{"compound": "Hf2SrBaO6", "space_group": "P4/mmm", "system": "+1.6% equibiaxial strain in (110), other strain components zero", "method": "PBEsol", "mean distance to the closest neighbouring atom [Å]": 2.247, "shortest O–neighbor distance in the first coordination shell [Å]": 2.065, "maximum first-shell O–neighbour separation r_max [Å]": 2.126}
{"compound": "Ga2Cr3W3", "space_group": "Pmm2", "system": "constrained to the V3Cr3Ga2 lattice", "method": "PBE", "mean distance to the closest neighbouring atom [Å]": 2.392, "average nearest-neighbor distance at the 14-coordinate W site [Å]": 2.732}
{"compound": "WTiO5", "space_group": "Amm2", "system": "+2.4% equibiaxial strain in (001), other strain components zero", "method": "r²SCAN", "mean distance to the closest neighbouring atom [Å]": 1.910, "shortest O–neighbor distance in the first coordination shell [Å]": 1.814, "maximum first-shell O–neighbour separation r_max [Å]": 2.035}
{"compound": "alpha-PbO", "space_group": "P4/nmm", "system": "-1.5% biaxial strain in the (001) plane, other dimensions held", "method": "rev-vdW-DF2", "mean distance to the closest neighbouring atom [Å]": 2.326, "shortest O–neighbor distance in the first coordination shell [Å]": 2.326, "maximum first-shell O–neighbour separation r_max [Å]": 2.326}
{"compound": "NiCoFe2B2", "space_group": "Fmm2", "system": "+2.25% equibiaxial strain in (001), other strain components zero", "method": "LDA", "mean distance to the closest neighbouring atom [Å]": 2.115, "shortest Fe–neighbor distance in the first coordination shell [Å]": 2.130, "maximum first-shell Fe–neighbour separation r_max [Å]": 2.682}
{"compound": "Al2PtCo", "space_group": "P4/mmm", "system": "constrained to the CoNiAl2 lattice", "method": "PBE", "mean distance to the closest neighbouring atom [Å]": 2.492, "average nearest-neighbor distance at the 8-coordinate Pt site [Å]": 2.492}
{"compound": "zirconium cobalt hydride", "space_group": "Cmcm", "system": "strained +1.12% in shear between [001] and [010]", "method": "PBE", "mean distance to the closest neighbouring atom [Å]": 1.747, "shortest Co–neighbor distance in the first coordination shell [Å]": 1.610, "maximum first-shell Co–neighbour separation r_max [Å]": 1.766}
{"compound": "LaScO3", "space_group": "P3m1", "system": "on the lattice of LaLuO3", "method": "PBE", "mean distance to the closest neighbouring atom [Å]": 2.204, "average nearest-neighbor distance at the 4-coordinate Sc site [Å]": 2.128}
{"compound": "Pb3Ge13", "space_group": "P3m1", "system": "strained +1.5% in shear between [1-100] and [0001]", "method": "PBE", "mean distance to the closest neighbouring atom [Å]": 2.550, "shortest Ge–neighbor distance in the first coordination shell [Å]": 2.475, "maximum first-shell Ge–neighbour separation r_max [Å]": 2.807}
{"compound": "In4Ga2P3As3", "space_group": "Cm", "system": "-2.25% uniaxial strain along [001], other dimensions held", "method": "PBEsol", "mean distance to the closest neighbouring atom [Å]": 2.471, "shortest P–neighbor distance in the first coordination shell [Å]": 2.402, "maximum first-shell P–neighbour separation r_max [Å]": 2.534}
{"compound": "LaYAl2O6", "space_group": "Imm2", "system": "+3.6% shear strain between [001] and [100]", "method": "PBEsol", "mean distance to the closest neighbouring atom [Å]": 1.977, "shortest La–neighbor distance in the first coordination shell [Å]": 2.342, "maximum first-shell La–neighbour separation r_max [Å]": 2.981}
{"compound": "In2PBi", "space_group": "R3m", "system": "on the lattice of In2PSb", "method": "PBEsol", "mean distance to the closest neighbouring atom [Å]": 2.606, "average nearest-neighbor distance at the 4-coordinate Bi site [Å]": 2.806}
{"compound": "Ti2Sn3O10", "space_group": "Cmmm", "system": "+4.5% shear strain between [001] and [010]", "method": "PBE", "mean distance to the closest neighbouring atom [Å]": 2.000, "shortest Sn–neighbor distance in the first coordination shell [Å]": 2.059, "maximum first-shell Sn–neighbour separation r_max [Å]": 2.124}
{"compound": "GeSiO4", "space_group": "P21", "system": "+1.6% uniaxial strain along [001], other dimensions held", "method": "PBEsol", "remark": "doubtful", "mean distance to the closest neighbouring atom [Å]": 1.665}
{"compound": "Cd5Li2", "space_group": "P4/mbm", "system": "constrained to the Li2Sn5 lattice", "method": "r²SCAN", "mean distance to the closest neighbouring atom [Å]": 3.071, "average nearest-neighbor distance at the 10-coordinate Cd site [Å]": 3.130}
{"compound": "BiSb3SeTe5", "space_group": "Imm2", "system": "+1.5% equibiaxial strain in (001), other strain components zero", "method": "PBEsol", "mean distance to the closest neighbouring atom [Å]": 3.067, "shortest Bi–neighbor distance in the first coordination shell [Å]": 3.129, "maximum first-shell Bi–neighbour separation r_max [Å]": 3.177}